When TiSSe (C2/m) (on the lattice of HfSSe) is calculated with PBE+D3(BJ), the G_H is 16.26 GPa and the polycrystalline Young's modulus (Hill) is 33.87 GPa.
When LiSbTe₂ (Fd3̄m) is calculated with PET-OMat-S (machine-learned potential), the G_H is 17.82 GPa, the polycrystalline Young's modulus (Hill) is 45.41 GPa, the highest Γ-point phonon frequency of the simulation cell is 207.3 cm⁻¹, the relative energy E_rel (reference: R3̄m ordering) is 0.194 meV atom⁻¹, the Poisson's ratio (Hill) is 0.274 and the speed of sound (longitudinal, polycrystalline) is 3.216 km s⁻¹.